Computed values

Crystal  Symmetry  System  measured  Method  Result
monoclinic sodium hydroxide  -  (010) slab, 5.1 Å thin film  -  HSE06@PBE  EA 1.55 eV
MnCoPd6  No. 123  -  -  WC  electronic DOS in a window of about ±0.4 eV centered on the Fermi energy 1.090 states/eV per atom; spin polarization near the Fermi level -36.74 %; highest spin moment of any atom 3.835 μ_B
ordered Al0.5In0.5N  No. 156  -  Al0.5In0.5N (alloy, wurtzite, P63mc): optical gap = 2.56 eV (film, sputtered on sapphire, degenerate n-type 10^20-10^21 cm-3, Burstein-Moss shifted)  GW (G0W0@PBE)  calculated band-gap energy 1.68 eV
HfZrO4  P21/c  (001) surface, 8.0 Å film  -  PET-OMat-S (machine-learned potential)  surface energy per unit area 1.36 J/m²